When Bi₂Li₅Na (No. 156) (with the lattice vectors of NaLi₅Sb₂) is calculated with PET-OMat-S+D3(BJ) (machine-learned potential), the elastic constant C44 is 14.01 GPa, the Poisson's ratio (Hill average) is 0.227, the longitudinal speed of sound in a polycrystal is 3.578 km/s, the transverse speed of sound in a polycrystal is 2.127 km/s and the elastic Debye temperature is 259.0 K.
When HfZrS4 (Pmmn) is calculated with PBE0, the computed smallest direct gap is 2.367 eV.
We ran GGA-PBE on VZrHf₂O₈ (No. 25) (with the lattice vectors of Hf₂ZrNbO₈) and found that its mean distance to the nearest neighbour is 2.041 Å and its mean distance from the V site to its 4 nearest neighbours is 2.001 Å.
As measured, TiLaO3 (phase not stated) has a saturation moment per atom of 0.0014 μB (polycrystal, 4.2 K, weak ferromagnet, approximate value). When TiLaO₃ (No. 164) is calculated with GGA-PBEsol, the magnetic moment is 0.0 μB/atom.
When Zn₃MgCa₂O₆ (No. 146) is calculated with HSE06@PBE, the computed band gap is 3.3 eV.
When Sr6SnPbO2 (P4/mmm) (P4/mmm order with 67% unlike pairs) is calculated with GGA-PBE, the density is 5.266 g/cm³ and the mean distance to the nearest neighbour is 2.806 Å.
As measured, Al0.5In0.5N (alloy, wurtzite, P63mc) has an optical gap of 2.56 eV (film, sputtered on sapphire, degenerate n-type 10^20-10^21 cm-3, Burstein-Moss shifted). When InAlN2 (I41/amd) is calculated with HSE06@PBE, the computed band gap is 2.4 eV.
We ran r²SCAN on brownmillerite In₂Sr₂O₅ (+0.8% strain applied along the [100] axis) and found that its longest distance from Sr to its first shell of neighbours is 2.817 Å and its mean transverse strain is -0.265 %.